First-principles data

V$_{5}$MoFe$_{2}$ (I4/mmm), substitutional cobalt on the iron site (Co$_{\mathrm{Fe}}$), with 12.5% cobalt by r2SCAN meta-GGA (remark: doubtful: the cells may be in different spin or electronic states, so their differences needn't come from the stated change) -> mean distance from the doped site to its 8 nearest neighbours 2.571 Å
YbVO4 (I41/amd), (100) surface, 7.0 Å film by r2SCAN meta-GGA (remark: doubtful) -> electron affinity 7.03 eV
CsLiMnTe$_{2}$ (I-4m2), substitutional chromium on the manganese site (CrMn), 1/5 substitution by HSE06 hybrid DFT (remark: not the ground state; doubtful) -> calculated widest gap near the Fermi level 1.273 eV
ordered GaP$_{0.125}$As$_{0.875}$ (Fmm2) by r2SCAN meta-GGA -> calculated widest gap near the Fermi level 1.127 eV, calculated gap between filled and empty levels 1.127 eV
HfFe$_{4}$Al (F-43m) by r2SCAN meta-GGA -> density of states within about 0.4 eV of the Fermi level 0.736 states/eV per atom, spin polarisation near the Fermi level -20.61 %, largest spin moment on one atom 2.234 μB
cubic BaZrO$_{3}$, substitutional arsenic on the oxygen site (AsO), 1/24 substitution by OFR2 -> calculated widest gap near the Fermi level 1.267 eV, calculated gap between filled and empty levels 0.297 eV [measured: undoped BaZrO3 (cubic perovskite, Pm-3m): band gap = 5.3 eV]
MgSc$_{2}$B$_{6}$, (10-10)-cut slab, film thickness ca. 14 Å, Miller–Bravais indices {11-20} in the hexagonal parent, Y substitution at the outermost Sc positions by r2SCAN meta-GGA -> density of states within about 0.2 eV of the Fermi level 0.212 states/eV per atom
Ti$_{2}$Ir$_{3}$Rh$_{3}$ (P-6m2), substitutional manganese on the titanium site (MnTi) (site 2 of 2), 1/6 substitution by HISS -> density of states within about 0.4 eV of the Fermi level 0.501 states/eV per atom, spin polarisation near the Fermi level -0.74 %, net spin moment of the cell 4.161 μB, largest spin moment on one atom 4.311 μB